Calculated properties

At the GW (G0W0 from r2SCAN) level, InAl3AsSb3 (R3m) shows a calculated band gap of 0.6 eV.

At the TM level, Y3NbRu4 (P4/mmm) (remark: doubtful) shows a density of states within about 0.2 eV of the Fermi level of 0.432 states/eV per atom.

At the rev-vdW-DF2 level, CsRbLi2Hg2Te4 (Cmm2) (remark: doubtful) shows a hole mass (harmonic mean over directions) of 1.175 m_e.

According to HSE06, MoPbO4 (P2_13) has a density of 5.779 g/cm³, a mean distance to the nearest neighbour of 1.849 Å, a lattice constant a of 7.501 Å and a mean distance from Pb to its 3 nearest neighbours of 2.328 Å. When MoPbO4 (tetragonal 4/m, I41/a) is measured, the density is 6.95 g/cm³ (single crystal).